Simulation summary

Task: estimate the r2SCAN result for zinc blende AlN co-doped with 8.33% Be and 8.33% Ge on the cation sites (fully relaxed, single Al₄₀Be₄Ge₄N₄₈ SQS) (remark: not checked against measurements).
Answer: energy above the wurtzite phase 20.9 meV per formula unit

Q: What does LDA give for the planar-constrained layered hexagonal phase of Al₀.₇₅Sc₀.₂₅N with 2.08% of the cations replaced by Hf and 2.08% of the anions by C (fully relaxed, single Al₃₅Sc₁₂HfCN₄₇ SQS) (remark: not checked against measurements)?
A: The energy above the wurtzite phase is 59.9 meV per formula unit.

Task: estimate the r2SCAN+rVV10 result for rock salt GaN with Mg on 8.33% of the cation sites and Ta on 4.17% of the cation sites (stress-free, one quasi-random Ga42Mg4Ta2N48 cell) (remark: this method missed its lab check).
Answer: energy above the wurtzite phase 712.8 meV per formula unit

Task: estimate the HSE06 on r2SCAN+rVV10 geometries result for (Ga, Y)-codoped AlN in the rocksalt structure (16.7% and 16.7% of cation sites, respectively) (fully relaxed, single Al₃₂Ga₈Y₈N₄₈ SQS) (remark: the same calculation in r2SCAN+rVV10 missed its lab check).
Answer: energy above the wurtzite phase 402.3 meV per formula unit

Q: What does HSE06 on r2SCAN+rVV10 geometries give for Mg/W co-substituted GaN in the layered hexagonal phase, kept flat, with cation-site fractions of 12.5% and 4.17%, respectively (fully relaxed, single Ga₄₀Mg₆W₂N₄₈ SQS) (remark: not checked against measurements)?
A: The energy above the wurtzite phase is 338.7 meV per formula unit.

Task: estimate the LDA result for (Li, Hf)-codoped GaN in the rocksalt structure (8.33% and 16.7% of cation sites, respectively) (fully relaxed, single Ga₃₆Hf₈Li₄N₄₈ SQS) (remark: the same calculation in r2SCAN+rVV10 missed its lab check).
Answer: energy above the wurtzite phase 438.4 meV per formula unit

Q: What does r2SCAN give for rock salt Al0.75Sc0.25N with As on 4.17% of the anion sites (fully relaxed, single Al₃₆Sc₁₂N₄₆As₂ SQS) (remark: the same calculation in r2SCAN+rVV10 missed its lab check)?
A: The energy above the wurtzite phase is 311.5 meV per formula unit.

Q: What does r2SCAN+rVV10 give for Mg/Zr co-substituted Al₀.₇₅Sc₀.₂₅N in the layered hexagonal phase, kept flat, with cation-site fractions of 4.17% and 4.17%, respectively (fully relaxed, single Al₃₂Sc₁₂Zr₂Mg₂N₄₈ SQS) (remark: not checked against measurements)?
A: The energy above the wurtzite phase is 83.1 meV per formula unit.